Within PBE, MnSiO$_2$(OH)$_2$ in P4$_2$cm is found to have a heat of formation of -1.70 eV atom⁻¹. LuBi$_3$O$_6$ in R3 was studied in r2SCAN+rVV10, where its heat of formation equals -1.92 eV atom⁻¹.